Computed values

Q: What does r2SCAN+rVV10 give for one Na adatom on freestanding perfect h-BN monolayer with the in-plane lattice expanded by 4% biaxially (at the first-order saddle point of the penetration path)?
A: The atom-to-midplane distance of the sheet is 0.12 Å, the electrons lost by Na according to Bader charge analysis is 0.82 e, the m_Hirshfeld(Na) is 0.11 Bohr magnetons, the total magnetization is 1 Bohr magnetons, the d_min(Na–N) is 2.04 Å and the d_min(Na–B) is 2.19 Å.

Q: What does HSE give for interstitial O in non-crystalline Ga-Zn oxide of metal ratio Ga:Zn = 1:1 (at a site where it rests at charge 0 as a peroxide ion, with O bonded to Zn at 1.99 Å, Ga at 2.01 Å, and O bonded to Ga at 1.89 Å) (remark: a learned potential made the glass; not checked against measurements, and a related check on crystals missed; one site in one model; includes a lasting rearrangement of the glass)?
A: The trap level Et − Ev (0/2−) is 1.56 eV.